DFT results

orthorhombic AlGa2Y6Zn3 [#71] (+3.6% uniaxial strain along [001], other dimensions held) was studied in PET-OMat-S (machine-learned potential) (remark: without LO-TO splitting), where its highest-frequency Γ mode without LO–TO splitting equals 247 cm-1.
Within DFT-PBEsol, tetragonal ordered Mg0.5Cd0.25Zn0.25Te [#115] (at 6 GPa) (remark: without LO-TO splitting) is found to have a highest-frequency Γ mode without LO–TO splitting of 327 cm-1.
orthorhombic AuRbS2 [#47] (on the lattice of KAuS2) was studied in DFT-PBEsol (remark: without LO-TO splitting), where its highest-frequency Γ mode without LO–TO splitting equals 348 cm-1.
Pb2MgSnSe4 [P2/m] (+2.25% uniaxial strain along [010], other dimensions held) was studied in DFT-r2SCAN (remark: without LO-TO splitting), where its highest-frequency Γ mode without LO–TO splitting equals 172 cm-1.
BeCd3O4 [I-42m] (on the lattice of BeZn3O4) was studied in r²SCAN+D3(BJ) (remark: without LO-TO splitting), where its highest-frequency Γ mode without LO–TO splitting equals 1037 cm-1.
tetragonal At3Ba4H4I [#107] was studied in DFT-PBEsol (remark: without LO-TO splitting), where its highest-frequency Γ mode without LO–TO splitting equals 813 cm-1.
Within DFT-PBEsol, Rb2K2Sr3CaBi4 [Fmm2] (on the lattice of Rb2K2Sr3CaSb4) (remark: without LO-TO splitting) is found to have a highest-frequency Γ mode without LO–TO splitting of 180 cm-1.
Within PET-OMAD-S (machine-learned potential), tetragonal ordered CaS0.25Se0.75 [#123] (remark: without LO-TO splitting) is found to have a highest-frequency Γ mode without LO–TO splitting of 260 cm-1.
orthorhombic N2SiZn (+3.6% shear strain between [001] and [100]) was studied in DFT-PBEsol (remark: without LO-TO splitting), where its highest-frequency Γ mode without LO–TO splitting equals 922 cm-1.
Within DFT-PBEsol, HfSnGe2O8 [Cmmm] (remark: without LO-TO splitting) is found to have a highest-frequency Γ mode without LO–TO splitting of 792 cm-1.
orthorhombic AsAuRb2 [#63] (on the lattice of Cs2AuAs) was studied in DFT-r2SCAN (remark: without LO-TO splitting), where its highest-frequency Γ mode without LO–TO splitting equals 193 cm-1.
tetragonal AsIn4N2P [#111] was studied in DFT-r2SCAN (remark: without LO-TO splitting), where its highest-frequency Γ mode without LO–TO splitting equals 447 cm-1.